Simulation summary

Compound  Symmetry  Method  Remark  Result  experiment
trigonal VMo2  #164  LDA+SOC  -  theoretical band gap 0.00 eV  -
rhombohedral TiS2  #166  HSE06+D3(BJ)  -  theoretical band gap 0.52 eV  TiS2 (1T, P-3m1): band gap = 0.17 eV
orthorhombic Pb2SnS3  #71  HSE12s  -  volume 25.8 Å³ per atom  -
triclinic Sr2Al4Te5Se3  #1  mTASK  -  hole mass (harmonic mean over directions) 0.624 m_e  -
rhombohedral In3Al2N3Sb2  #160  r²SCAN  -  volume 19.7 Å³ per atom  -
monoclinic CuGaS2  #9  r²SCAN  doubtful: two programs disagree under PBEsol  theoretical band gap 1.26 eV  CuGaS2 (chalcopyrite, I-42d): band gap = 2.4 eV (300 K)
rhombohedral HgMg4Se2Te3  #160  GGA-PBEsol  -  formation energy -0.80 eV per atom  -
tetragonal WAg2Ni  #123  r2SCAN+rVV10  -  formation energy 0.84 eV per atom  -
trigonal Cs3FBr2  #164  TASK  -  theoretical smallest direct gap 7.531 eV  -
hexagonal LiIBr2  #194  rSCAN  doubtful: it includes the strain energy of another functional's geometry  formation energy -1.01 eV per atom  -
triclinic LiGe2H3O5  #1  r²SCAN  -  volume 12.6 Å³ per atom  -
monoclinic MoWSe6  #12  GGA-PBEsol  -  transverse speed of sound in a polycrystal 2.954 km/s; elastic Debye temperature 350.1 K  -
rhombohedral Ge2Bi2Te5  #160  rVV10  -  volume 33.5 Å³ per atom  -
tetragonal BeSnGe2P4  #82  HSE  -  density of states within about 0.2 eV of the Fermi level 0.386 states/eV per atom; elastic constant C11 96.19 GPa; elastic constant C12 59.61 GPa; elastic constant C13 52.33 GPa; elastic constant C33 44.23 GPa; elastic constant C44 15.23 GPa  -
rhombohedral InGaO3  #161  HSE06+BSE  -  refractive index at 589 nm with excitons 2.107  -
TiTaCo2Si2  Amm2  r2SCAN+SOC  -  volume 12.9 Å³ per atom  -